the gas-phase reaction WF6 + cyclo[NHSiH2NHSiH2] → W(NHSiH2NHSiH2F)F5 (second reactant: a molecular model of a silazane ring of two Si; surface modeled: silicon nitride) was studied in r2SCAN-D4//ωB97X-D3(BJ) (remark: not checked against measurements; a structure keeps a stray imaginary mode), where its H(TS) − H(separated reactants) at 298 K on the singlet (S = 0) surface equals -3.6 kJ mol⁻¹.
the gas-phase addition MoO2Br2 + H2 → Mo(OH)2Br2 was studied in PBE0-D3(BJ)//ωB97X-D3(BJ) (remark: not checked against measurements), where its H(TS) − H(separated reactants) at 298 K on the singlet (S = 0) surface equals 193.8 kJ mol⁻¹.
the gas-phase ligand-exchange reaction Ga(CH3)3 + SiH2Cl2 → Ga(CH3)2Cl + SiH2ClCH3 was studied in ωB97M-V//ωB97X-D3(BJ) (remark: not checked against measurements), where its H(TS) − H(separated reactants) at 298 K on the singlet (S = 0) surface equals 90.1 kJ mol⁻¹.
Within r2SCAN-D4//ωB97M-V, the gas-phase reaction Ir(iPr-amd)(chd) + NH3 → Ir(NH2)(chd) + HiPr-amd (chd: 1,3-cyclohexadiene, iPr-amd: N,N'-diisopropylacetamidinato) (remark: not checked against measurements; the saddle lies below the separated products; the barrier from the reactants' complex may be much higher) is found to have an enthalpy of activation, ΔH‡, at T = 298 K for a single step, with separated reactants as the zero of enthalpy of 26.2 kJ mol⁻¹.
the gas-phase reaction MoOF4 + HOSiH2OSiH2OH → MoO(OSiH2OSiH2OH)F3 + HF (path: proton relay through the neighboring OH; second reactant: a molecular model of a pair of neighbouring silanols; surface modeled: silica) was studied in ωB97M-V//ωB97X-D3(BJ) (remark: not checked against measurements; the direct proton transfer may be lower), where its H(TS) − H(separated reactants) at 298 K on the singlet (S = 0) surface equals -9.8 kJ mol⁻¹.
Within RPBE//PBE0-D3(BJ), the gas-phase reaction SiH3Br → SiHBr + H2 (remark: the same calculation in ωB97M-V missed its lab check on main-group barriers) is found to have an enthalpy of activation at 298 K for a single step of 224.8 kJ mol⁻¹.
Within ωB97M-V//PBE0-D3(BJ), the gas-phase reaction Nb(NtBu)(NEt2)3 + HF → Nb(NtBu)F(NEt2)2 + HNEt2 (remark: not checked against measurements; the reactants first form a complex; the barrier from the reactants' complex may be much higher) is found to have an enthalpy of activation, ΔH‡, at T = 298 K for a single step, with separated reactants as the zero of enthalpy of -38.8 kJ mol⁻¹, a Δ‡G (one step, 298 K, 1 bar, from separated reactants) of 8 kJ mol⁻¹, a Δ‡G (one step, 500 K, 1 bar, from separated reactants) of 40 kJ mol⁻¹ and a Δ‡G (one step, 700 K, 1 bar, from separated reactants) of 72 kJ mol⁻¹.
Within r2SCAN-D4//ωB97X-D3(BJ), the vapor-phase conversion of InCl3 and CH3 into InCl2 and CH3Cl by an abstraction mechanism (remark: the same calculation in ωB97M-V missed its lab check on activation energies) is found to have an enthalpy barrier at 298 K with respect to the free reactants on the doublet potential energy surface of 35.2 kJ mol⁻¹.
Within ωB97M-V//PBE0-D3(BJ), the gas-phase reaction AlMe2(iPr) → AlHMe2 + propene (remark: this method missed its lab check) is found to have a ΔH‡ (298 K), one step of 124.8 kJ mol⁻¹, a one-step free-energy barrier, ΔG‡, at T = 298 K and p = 1 bar of 133 kJ mol⁻¹, a one-step free-energy barrier, ΔG‡, at T = 500 K and p = 1 bar of 136 kJ mol⁻¹ and a one-step free-energy barrier, ΔG‡, at T = 700 K and p = 1 bar of 139 kJ mol⁻¹.
Within r2SCAN-D4//PBE0-D3(BJ), the gas-phase reaction Hf(iPr)(NMe2)3 → HfH(NMe2)3 + propene (remark: not checked against measurements) is found to have a ΔH‡ (298 K), one step of 127.0 kJ mol⁻¹.
the gas-phase reaction IrI3 + NH3 → IrI2(NH2) + HI was studied in ωB97M-V//PBE0-D3(BJ) (remark: not checked against measurements; unsure, as CCSD(T) disagrees; a ground state's spin is unsure; the products need a change of spin; the barrier from the reactants' complex may be much higher), where its enthalpy of activation, ΔH‡, at T = 298 K for a single step, with separated reactants as the zero of enthalpy equals 46.9 kJ mol⁻¹, its Δ‡G (one step, 298 K, 1 bar, from separated reactants) equals 91 kJ mol⁻¹, its Δ‡G (one step, 500 K, 1 bar, from separated reactants) equals 120 kJ mol⁻¹ and its Δ‡G (one step, 700 K, 1 bar, from separated reactants) equals 149 kJ mol⁻¹.
Within r2SCAN-D4//PBE0-D3(BJ), the gas-phase reaction Zr(NMe2)3(NEt2) → ZrH(NMe2)3 + EtN=CHMe (remark: not checked against measurements; the saddle lies below the separated products) is found to have a ΔH‡ (298 K), one step of 151.2 kJ mol⁻¹.
Within ωB97M(2)//ωB97M-V, the gas-phase reaction S(OEt)2 → S(OH)(OEt) + C2H4 (remark: not checked against measurements) is found to have a ΔH‡ (298 K), one step of 245.5 kJ mol⁻¹.
the gas-phase reaction Sc(vinyl)3 → ScH(vinyl)2 + C2H2 was studied in ωB97M-V//PBE0-D3(BJ) (remark: not checked against measurements; the saddle lies below the separated products), where its ΔH‡ (298 K), one step equals 148.7 kJ mol⁻¹, its one-step free-energy barrier, ΔG‡, at T = 298 K and p = 1 bar equals 150 kJ mol⁻¹, its one-step free-energy barrier, ΔG‡, at T = 500 K and p = 1 bar equals 150 kJ mol⁻¹ and its one-step free-energy barrier, ΔG‡, at T = 700 K and p = 1 bar equals 150 kJ mol⁻¹.
WOCl4 + SiH2Cl2 → WO(SiHCl2)Cl3 + HCl (silylation, gas phase) was studied in CCSD(T)//ωB97X-D3(BJ) (ωB97X-V for some structures) (remark: not checked against measurements; its basis overbinds saddles with such heavy atoms, so the barrier is probably too low), where its H(TS) − H(separated reactants) at 298 K on the singlet (S = 0) surface equals 140.1 kJ mol⁻¹.
RhH(CO)4 + SiH4 → Rh(SiH3)(CO)4 + H2 (silylation, gas phase) was studied in CCSD(T)//ωB97X-D3(BJ) (remark: not checked against measurements; its basis overbinds saddles with such heavy atoms, so the barrier is probably too low), where its H(TS) − H(separated reactants) at 298 K on the singlet (S = 0) surface equals 219.2 kJ mol⁻¹.
Within CCSD(T)//ωB97X-D3(BJ), the formation of RhH(OH)Cl(CO) from RhCl(CO) and H2O by gas-phase oxidative addition (remark: the same calculation in ωB97M-V missed its lab check on activation energies; its basis overbinds saddles with such heavy atoms, so the barrier is probably too low) is found to have an enthalpy of activation at 298 K (triplet pathway, from separated reactants) of 141.9 kJ mol⁻¹.
Within RPBE//PBE0-D3(BJ), the gas-phase reaction Al(CH3CH(CH2)CH3)Br2 → AlHBr2 + CH3C(CH2)CH3 (remark: the same calculation in ωB97M-V missed its lab check on main-group barriers) is found to have an enthalpy of activation at 298 K for a single step of 106.6 kJ mol⁻¹.
Within PBE0-D3(BJ), the gas-phase reaction Mg(NiPr2)2 → MgH(NiPr2) + iPrN=CMe2 (remark: not checked against measurements; the saddle lies below the separated products) is found to have a ΔH‡ (298 K), one step of 113.7 kJ mol⁻¹ and an activation entropy ΔS‡ at T = 298 K and p = 1 bar for a single step of -10 J/(mol K).
Within ωB97M-V//PBE0-D3(BJ), the gas-phase reaction Rh(OAc)3 + H2 → RhH(OAc)2 + AcOH (remark: not checked against measurements; oxidative addition wasn't searched) is found to have an enthalpy of activation, ΔH‡, at T = 298 K for a single step, with separated reactants as the zero of enthalpy of 70.9 kJ mol⁻¹, a Δ‡G (one step, 298 K, 1 bar, from separated reactants) of 101 kJ mol⁻¹, a Δ‡G (one step, 500 K, 1 bar, from separated reactants) of 123 kJ mol⁻¹ and a Δ‡G (one step, 700 K, 1 bar, from separated reactants) of 145 kJ mol⁻¹.
Within CCSD(T)//ωB97X-D3(BJ), the gas-phase silylation SiCl(CH3)3 + Si2H6 → CH3SiCl(CH3)SiH3 + SiH3CH3 (remark: not checked against measurements) is found to have a H(TS) − H(separated reactants) at 298 K on the singlet (S = 0) surface of 346.1 kJ mol⁻¹.
the gas-phase ligand exchange TiF4 + Zn(C2H5)2 → Ti(C2H5)F3 + Zn(C2H5)F was studied in PBE0-D3(BJ)//ωB97X-D3(BJ) (remark: not checked against measurements; the saddle lies below the separated products), where its H(TS) − H(separated reactants) at 298 K on the singlet (S = 0) surface equals 18.1 kJ mol⁻¹.
Within CCSD(T)//ωB97X-D3(BJ), the abstraction YCl3(g) + H(g) → YCl2(g) + HCl(g) (remark: the same calculation in ωB97M-V missed its lab check on activation energies; the saddle lies below the separated products; its basis overbinds saddles with such heavy atoms, so the barrier is probably too low) is found to have an enthalpy barrier at 298 K with respect to the free reactants on the doublet potential energy surface of 55.7 kJ mol⁻¹.
Within CCSD(T)//PBE0-D3(BJ), the gas-phase reaction SiMe3(NC4H8) + NH3 → SiMe2(NH2)(NC4H8) + CH4 (NC4H8: pyrrolidino) (remark: not checked against measurements; the barrier from the reactants' complex may be much higher) is found to have an enthalpy of activation, ΔH‡, at T = 298 K for a single step, with separated reactants as the zero of enthalpy of 211.2 kJ mol⁻¹.